Computed values

1. KCuSe (potassium copper selenide) (P6_3/mmc, no. 194): HSE06 computed minimum direct band gap 1.39 eV
2. rock-salt AgBr (Fm-3m): HSEsol computed minimum direct band gap 3.76 eV; vs experiment: AgBr (phase not stated): smallest direct gap 4.44 eV (4.2 K, exciton peak plus binding energy, optical absorption)
3. Rb3Sb7 (rubidium antimonide) (R-3, no. 148): r2SCAN+rVV10 D_calc 4.46 g cm⁻³, energy relative to the most stable decomposition products 63 meV/atom, cohesive energy per atom 2.50 eV atom⁻¹
4. Rb2AgCuF6 (rubidium silver copper fluoride) (P4/mbm, no. 127): r2SCAN+rVV10 D_calc 5.00 g cm⁻³, energy relative to the most stable decomposition products 24 meV/atom, cohesive energy per atom 3.70 eV atom⁻¹, total density of states (TDOS) at EF 0.23 per eV per atom
5. Cs2ThI3Cl3 (P2_1, no. 4): r²SCAN cell volume per atom 45 A^3/atom
6. SrInAlAs2 (strontium indium aluminum arsenide) (P-3m1, no. 164): r2SCAN+rVV10 D_calc 4.80 g cm⁻³, energy relative to the most stable decomposition products 53 meV/atom, cohesive energy per atom 3.69 eV atom⁻¹
7. Fe-Au-Zn compound FeAu3Zn2 (P-3m1, no. 164): PBE site magnetic moment (max.) 2.99 μB, magnetization 0.00 T, spin polarization ratio at the Fermi energy (absolute value) 0.0 %, min(E_non-FM) − EFM -19 meV per magnetic atom
8. RbCeS2 (rubidium cerium sulfide) (R-3m, no. 166): r²SCAN computed minimum direct band gap 0.93 eV
9. Rb4PbO4 (P-421c): PBE cell volume per atom 24 A^3/atom
10. NO3I (P-1, no. 2): r2SCAN+D4 D_calc 3.38 g cm⁻³
11. InRe3Se4Br2 (C2/m): r2SCAN+rVV10 D_calc 7.71 g cm⁻³, energy relative to the most stable decomposition products 35 meV/atom, cohesive energy per atom 4.59 eV atom⁻¹
12. SrPb3F8 (strontium lead fluoride) (I4/mmm, no. 139): PBE0 total magnetic moment per atom 0.0 μ_B/atom
13. Tl2CoF4 (thallium cobalt fluoride) (C2/m, no. 12): r2SCAN+U D_calc 7.70 g cm⁻³, energy relative to the most stable decomposition products -2 meV/atom
14. hollandite TiO2: PBE total magnetic moment per atom 0.0 μ_B/atom
15. LaIrCuGe2 (P4/nmm): PBE compression modulus 114 GPa
16. HfSiS (Pnma, no. 62): r²SCAN total magnetic moment per atom 0.0 μ_B/atom